ZnBe3WN4 (space group R3m)
functional: DFT-r2SCAN
ΔE_f: -0.83 eV atom⁻¹

IrAsO5 (space group P-1, No. 2)
functional: r2SCAN+rVV10
ΔE_f: -0.91 eV atom⁻¹